At the DFT-PBEsol level, aluminum in an interstitial position (Al(i)) in C (Fd-3m, cubic) (net charge: +2, unpaired electrons: 1) (remark: from a small supercell, whose images affect the defect strongly) shows an on-site force constant of Al (softest direction) of 35.5 eV/Å², an on-site force constant of Al (intermediate direction) of 44.9 eV/Å² and an on-site force constant of Al (stiffest direction) of 68.9 eV/Å².
At the hybrid DFT (HSE06) level, Al on In's site in zinc-blende InAs (F-43m) (neutral) shows an on-site force constant of Al (in any direction) of 8.6 eV/Å².
According to hybrid DFT (HSE06), aluminum in an interstitial position (Al(i)) in GaAs (in the q = +3 charge state) has an on-site force constant of Al (in any direction) of 7.8 eV/Å².
At the DFT (r2SCAN) level, aluminum substituting for gallium (Al(Ga)) in GaP (charge state q = 0) shows an on-site force constant of Al (in any direction) of 11.7 eV/Å².
At the DFT (r2SCAN) level, aluminum substituting for indium (Al(In)) in bixbyite In2O3 (Ia-3, cubic) (In position of site symmetry S6, defect charge +2) shows an on-site force constant of Al (softest direction) of 8.3 eV/Å², an on-site force constant of Al (intermediate direction) of 19.1 eV/Å² and an on-site force constant of Al (stiffest direction) of 24.6 eV/Å².
At the DFT (r2SCAN) level, aluminum in an interstitial position (Al(i)) in zinc-blende BN (in the q = +3 charge state) shows an on-site force constant of Al (softest direction) of 36.5 eV/Å², an on-site force constant of Al (intermediate direction) of 36.5 eV/Å² and an on-site force constant of Al (stiffest direction) of 42.7 eV/Å².
At the DFT-PBEsol level, aluminum substituting for carbon (Al(C)) in 3C-SiC (F-43m, cubic) (charge state +3, 2 unpaired electrons, off-site Al resembling a vacancy-interstitial pair) (remark: its small supercell probably lowers the symmetry; from a small supercell, whose images affect the defect strongly) shows an on-site force constant of Al (softest direction) of 10.2 eV/Å², an on-site force constant of Al (intermediate direction) of 19.4 eV/Å² and an on-site force constant of Al (stiffest direction) of 19.7 eV/Å².